| Compound | Case | Method | Remark | Result |
|---|---|---|---|---|
| gaseous BMe2(OMe) | name: methoxydimethylborane | CCSD(T)//ωB97X-D3(BJ) | not checked against measurements | vertical ionization energy 10.58 eV; adiabatic ionization energy 9.71 eV |
| gaseous AsOI2 | name: diiodooxoarsenic | PBE0-D3(BJ)//ωB97X-D3(BJ) | not checked against measurements | vertical ionization energy 9.25 eV; adiabatic ionization energy (the cation is rearranged) 8.34 eV; adiabatic electron affinity 3.99 eV |
| gaseous TiF(NMe2) | name: (dimethylamido)fluorotitanium | r2SCAN-D4//ωB97X-D3(BJ) | not checked against measurements | vertical ionization energy 6.67 eV; adiabatic ionization energy 6.55 eV; vertical electron affinity 0.37 eV; adiabatic electron affinity 0.42 eV; anion vertical detachment energy 0.49 eV |
| gaseous TiCl(NH2) | name: amidochlorotitanium | PBE0-D3(BJ)//ωB97X-D3(BJ) | not checked against measurements | vertical ionization energy 7.38 eV; adiabatic ionization energy 7.15 eV; vertical electron affinity 0.62 eV; adiabatic electron affinity 0.67 eV; anion vertical detachment energy 0.72 eV |
| gaseous RhMe(CO)4 | name: tetracarbonyl(methyl)rhodium | ωB97M-V//ωB97X-D3(BJ) | not checked against measurements | vertical ionization energy 8.67 eV; adiabatic ionization energy 7.65 eV |
| gaseous Cu(NH3) | name: amminecopper | r2SCAN-D4//ωB97X-D3(BJ) | not checked against measurements | vertical ionization energy 6.21 eV; adiabatic ionization energy 6.08 eV; vertical electron affinity 0.31 eV |
| gaseous AlEtCl2 | name: dichloro(ethyl)aluminium | CCSD(T)//ωB97X-D3(BJ) | - | vertical ionization energy 10.63 eV; adiabatic ionization energy 9.59 eV |
| gaseous ZrI4 | name: zirconium tetraiodide | r2SCAN-D4//ωB97X-D3(BJ) | - | vertical ionization energy 8.96 eV |
| gaseous In(OH)2 | name: dihydroxoindium | ωB97M-V//ωB97X-D3(BJ) | not checked against measurements | vertical ionization energy 8.63 eV; adiabatic ionization energy 7.69 eV; vertical electron affinity 1.91 eV; adiabatic electron affinity 2.40 eV; anion vertical detachment energy 2.74 eV |
| gaseous MoCp2(NH2) | name: amidobis(cyclopentadienyl)molybdenum | B2GP-PLYP-D3(BJ)//ωB97X-D3(BJ) | not checked against measurements | vertical ionization energy 5.07 eV; adiabatic ionization energy 4.99 eV; adiabatic electron affinity 0.72 eV; anion vertical detachment energy 1.05 eV |
| gaseous HfMe2 | name: dimethylhafnium | B2GP-PLYP-D3(BJ)//ωB97X-D3(BJ) | not checked against measurements; the spin-orbit correction may lower a closed shell slightly too much | vertical ionization energy 6.57 eV; adiabatic ionization energy 6.34 eV; vertical electron affinity 0.29 eV; adiabatic electron affinity 0.35 eV |
| gaseous MoMe2 | name: dimethylmolybdenum | r2SCAN-D4//ωB97X-D3(BJ) | not checked against measurements | vertical ionization energy 7.61 eV; adiabatic ionization energy 7.53 eV; vertical electron affinity 0.26 eV |
| gaseous GaCl(NH2) | name: amidochlorogallium | r2SCAN-D4//ωB97X-D3(BJ) | not checked against measurements | vertical ionization energy 8.83 eV; adiabatic ionization energy 7.58 eV; vertical electron affinity 1.60 eV; adiabatic electron affinity 2.18 eV; anion vertical detachment energy 2.74 eV |
| gaseous SnH2(AsH3) | name: (arsine)dihydridotin | PBE0-D3(BJ)//ωB97X-D3(BJ) | not checked against measurements | vertical ionization energy 7.96 eV; adiabatic ionization energy 7.46 eV; adiabatic electron affinity 0.83 eV; anion vertical detachment energy 1.27 eV |
| gaseous SiF(NHMe) | name: fluoro(methylamido)silicon | CCSD(T)//ωB97X-D3(BJ) | not checked against measurements | vertical ionization energy 9.53 eV; adiabatic ionization energy 9.08 eV |
| gaseous CoMe(CO)2 | name: dicarbonyl(methyl)cobalt | ωB97M-V//ωB97X-D3(BJ) | not checked against measurements; spin-contaminated | vertical ionization energy 8.17 eV; vertical electron affinity 0.78 eV; anion vertical detachment energy 1.39 eV |